Simulation summary

[r2SCAN+rVV10] C6H14N8O4S2 (C2/c): conduction-band effective mass = 6.10 m_0
[r2SCAN+rVV10] CsZn2Br5 (P21/m): conduction-band effective mass = 0.40 m_0
[r2SCAN+rVV10] AgTiF6 (C2/m): conduction-band effective mass = 37.00 m_0
[DFT (r2SCAN)] K3NaCu2F9 (P-3m1): conduction-band effective mass = 21.00 m_0